First-principles data

Ba2NiZn [R3m, rhombohedral] / WC / elastic constant C44: -0.01 GPa
CuGa2AsTe2 [I-4m2] / DFT-PBEsol / elastic constant C44: 38.91 GPa / Poisson's ratio (Hill): 0.287 / speed of sound (longitudinal, polycrystalline): 4.119 km s⁻¹ / transverse wave speed c_T in a polycrystalline solid: 2.251 km s⁻¹ / θ_D from the mean sound velocity: 254.3 K